* Ru₂Si/silicon(110) stack, with interfacial Sn: r²SCAN with HSE06 band edges (remark: this method failed its lab check) electron barrier 0.61 eV, hole barrier 0.51 eV
* 2D heterostructure tin monosulfide/zirconium diselenide: r²SCAN+rVV10 with HSE06 band edges (remark: unreliable, as it has next to no gap) electron barrier from the lower sheet into the upper 1.548 eV
* Sb in place of Si at the interface of SiO2 on Si(111), abrupt model, 1.95×10¹⁴ per cm²: r²SCAN (remark: a nearly equal site gives another shift; energies inside the oxide are probably several eV too high; an idealized interface; this method failed its lab check) energy relative to the main interface site (in place of Si, in the interior of SiO2) 5.49 eV, energy relative to the main interface site (in place of O, in the interior of SiO2) 1.33 eV
* Pt(001) on TaC(110) (rock salt structure): r²SCAN+rVV10 spacing 1.84 Å
* Fm-3m LuS(100) on I41/amd YSi2(001): r²SCAN+rVV10 work of separation 1.57 J/m², shortest distance across 2.72 Å, contact potential -2.06 eV
* interface of CdSSe (Se content 12.5%) with ZnSeTe (Te content 56.25%), pseudomorphic on InP(001): HSE06 + SOC electron barrier from the first layer into the second 0.956 eV, hole barrier from the first layer into the second -1.032 eV, computed first layer's gap 1.969 eV, computed second layer's gap 1.893 eV
* silver(001)/titanium monosilicide (210): r²SCAN+rVV10 work of separation 2.11 J/m², work of adhesion (at most twice the metal's surface energy) 2.11 J/m², contact angle 51 degrees, spacing 1.91 Å
* Co₂AlSi₂(112̄0) (P3̄m1)/gallium phosphide (110) (F4̄3m) junction: r²SCAN+rVV10 (remark: this method failed a lab check: work of separation) work of separation 1.82 J/m²
* Ta₀.₈Y₀.₂O₁.₄N₀.₆ on a gallium nitride substrate: r²SCAN with hybrid band edges (remark: a learned potential made the glass; this method failed a lab check: barrier for electrons) electron barrier 0.581 eV
* Immm CsS(010) on R-3c IrF3(0001): r²SCAN+rVV10 work of separation 1.38 J/m², shortest distance across 2.04 Å, interface dipole -3.27 eV
* gallium antimonide (110) (F4̄3m)/zinc telluride (110) (F4̄3m) heterojunction: r²SCAN+rVV10 with dielectric-dependent hybrid r²SCAN band edges valence offset (film less substrate) 0.90 eV; vs measured: the interface of GaSb with ZnTe: valence band offset = 0.34 eV (in size, crystalline ZnTe on GaSb(110), photoemission)
* SiO₂(amorphous)/HfO₂(largely crystalline) with a layer of 75% Dy–25% Ba mixed oxide: r²SCAN (remark: a learned potential made the glass) threshold shift -0.667 V, added thickness 2.691 Å, energy per cation from its crystalline oxide -0.510 eV
* CuAl/gallium nitride (0001̄) stack: r²SCAN with HSE06 band edges (remark: this method failed its lab check) electron barrier 1.07 eV, hole barrier 2.09 eV
* P6/mmm NbB2(10-11) on P6/mmm YCo5(11-21): r²SCAN+rVV10 work of separation 3.76 J/m², shortest distance across 1.98 Å, contact potential 0.32 eV
* film of chromium tetraboride (101) (Pnnm) on strontium manganite (100) (Pm3̄m): r²SCAN+rVV10 with HSE06 band edges (remark: this method failed a lab check: a barrier's change between two metals on one substrate) electron barrier 0.74 eV, hole barrier 1.21 eV
* titanium aluminide (101)/ruthenium monosilicide (110): r²SCAN+rVV10 spacing 2.24 Å
* amorphous Be2Y2O5 on 4H-SiC: r²SCAN (remark: a learned potential made the glass) insulator density 4.353 g/cm³, insulator's optical permittivity 3.491
* rhodium(001)/β-gallia-structured alumina(100): r²SCAN+rVV10 (remark: this method failed a lab check: a work of adhesion's change between two substrates) work of separation 0.94 J/m², work of adhesion (at most twice the metal's surface energy) 0.94 J/m², contact angle 134 degrees
* copper(111)/Sc-terminated scandium diboride (0001): r²SCAN+rVV10 work of separation 3.48 J/m², work of adhesion (at most twice the metal's surface energy) 3.48 J/m², contact angle 29 degrees, spacing 2.37 Å
* copper(001)/yttrium oxyfluoride (0001): r²SCAN+rVV10 with HSE06 band edges electron barrier 3.07 eV
* film of YIr₂(110) (Fd3̄m) on RbTmO₂(101̄4) (R3̄m): r²SCAN+rVV10 with HSE06 band edges (remark: this method failed a lab check: a barrier's change between two metals on one substrate; 4f levels left out) electron barrier 1.84 eV, hole barrier 3.28 eV
* BaNb on amorphous HfO2: r²SCAN (remark: a learned potential made the glass; this method failed a lab check: effective work function on HfO₂) effective work function 3.242 eV
* Pbcn V2C(010) on R-3m SrCN2(11-20): r²SCAN+rVV10 shortest distance across 1.99 Å, interface dipole 1.63 eV
* HfSn/AlGaN₂(0001̄) stack: r²SCAN with HSE06 band edges (remark: this method failed its lab check) electron barrier 1.74 eV, hole barrier 2.44 eV